Simulation summary

According to r2SCAN + SOC, KPaOS2 in P4/mmm has a spin splitting of the valence band of 0.00 meV, a valence-band linear Rashba/Dresselhaus spin-splitting coefficient of 0.00 eV Å, a conduction-band spin splitting of 0.00 meV and a spin-splitting parameter α of the conduction band of 0.00 eV Å.
At the r2SCAN meta-GGA level, CoIn4RhSr2 in Amm2 (remark: metallic, and in good metals electrons carry most of the heat) shows a Pugh ratio (K/G) of 1.83, a longitudinal sound velocity of 3.49 km/s, a shear-wave speed c_s of 1.96 km/s, a mean sound velocity v_m of 2.19 km/s, a Debye temperature θ_D of 224 K and a κ_L,min of 0.49 W/(m·K).
According to r2SCAN+rVV10, LaPdSb in P6_3/mmc has a Drude plasma frequency of 1.10 eV, an RMS Fermi velocity of 2.50 ×10⁵ m/s, a figure of merit ρ_0λ of 157 ×10⁻¹⁶ Ω m², a lowest plasma frequency ω_p of 0.61 eV, a maximum plasma frequency of 1.28 eV and a best-axis ρλ of 120 ×10⁻¹⁶ Ω m².
According to r2SCAN+U shifted to the HSE06 gap, F6KMoZn in Imma has a refractive index for 589 nm light polarised parallel to the a-axis of 1.51, a b-axis refractive index at 589 nm of 1.49 and a n_c(589 nm) of 1.49.
At the r2SCAN meta-GGA level, Rh7V3 in C2/m shows a formation energy from the elements of -0.40 eV atom⁻¹.
According to r2SCAN meta-GGA, Nb4VW3 in Pmmm has a 4d-projected local density of states at the Fermi level per eV per niobium atom of 0.65, a 3d-projected local density of states at the Fermi level per eV per vanadium atom of 1.31 and a 5d-projected local density of states at the Fermi level per eV per tungsten atom of 0.58.
According to r2SCAN meta-GGA, BaNiAl in P213 has a mean atomic volume of 25.4 A^3/atom.
According to r2SCAN meta-GGA, Ir2Ni5W2 in P-1 has a 5d-projected local density of states at the Fermi level per eV per tungsten atom of 0.65, a 3d-projected local density of states at the Fermi level per eV per nickel atom of 0.78 and a 5d-projected local density of states at the Fermi level per eV per iridium atom of 0.67.
At the r2SCAN+rVV10 level, Ac6CrGe2S14 in P1 shows a hull distance of 7 meV per atom, an energy of cohesion of 5.31 eV atom⁻¹, a volumetric mass density of 5.73 g/cm3 and a heat of formation with spin-orbit effects included of -1.920 eV atom⁻¹.
At the r2SCAN meta-GGA level, Ti2Fe2CoIrGa2 in P-4m2 shows a formation energy from the elements of -0.47 eV atom⁻¹.
At the HSE06 hybrid DFT level, PbC2O4·2H2O in Pnma shows a calculated smallest direct band-gap energy E_g,dir of 4.36 eV, a calculated band-gap energy (incl. SOC) of 4.25 eV and a calculated min. direct gap (incl. SOC) of 4.31 eV.
At the r2SCAN meta-GGA level, Ca3(PO4)2 in P21/c shows a formation energy from the elements of -3.08 eV atom⁻¹. In experiments on it, the formation enthalpy is -4137.6 kJ/mol (α, 298 K).
At the r2SCAN meta-GGA level, Ag3In2Sr in P6_3/mmc shows a per-atom electron population of the occupied Ag(4d) states of 9.8, a silver 4d band centre (filled states only, Fermi level at zero) of -5.09 eV, a per-atom electron population of the occupied In(5s) states of 1.5, an indium 5s band centre (filled states only, Fermi level at zero) of -5.54 eV, a per-atom electron population of the occupied In(5p) states of 2.6 and an indium 5p band centre (filled states only, Fermi level at zero) of -2.37 eV.
At the r2SCAN meta-GGA level, Zr4GaGeC2 in P-6m2 shows a shear modulus of 95.1 GPa, a modulus of elasticity of 234 GPa, a Poisson ratio (ν) of 0.23, a volumetric mass density of 6.57 g/cm3, a hydrostatic bulk modulus of 144 GPa and an A^U of 0.02.
At the r2SCAN meta-GGA level, BaCa6 in C2/m shows an elastic tensor component C44 of 3.5 GPa, an elastic tensor component C55 of 13.2 GPa, an elastic tensor component C66 of 14.1 GPa, an elastic tensor component C15 of 3.6 GPa, an elastic tensor component C25 of -2.0 GPa and an elastic tensor component C35 of -3.6 GPa.
At the r2SCAN+U level, SrMgNi(PO4)2 in P-1 shows an average net Bader charge per Sr atom of 1.71 e, an average net Bader charge per Mg atom of 1.78 e, an average net Bader charge per Ni atom of 1.39 e, an average net Bader charge per P atom of 3.87 e and an average net Bader charge per O atom of -1.58 e.